Computed values

Q: What does r2SCAN+rVV10 give for the band of the bend of OH bonded to Si (mixed with the Si-O stretch of OH bonded to Si; the higher in wavenumber of 2 such; one mode per cell) at the reacting site before the step O-HfCl3* + MeNH2 → O-HfCl2(NHMe)* + HCl (earlier: HfCl4 binds at O-H and loses Cl as HCl) on alpha-cristobalite SiO2 (101) surface carrying 4.9 × 10¹⁴ single silanols/cm² (cell area 1.6 nm²) (remark: not checked against measurements)?
A: The absolute IR intensity A per cell (E-field perpendicular to the surface) is 52 km/mol.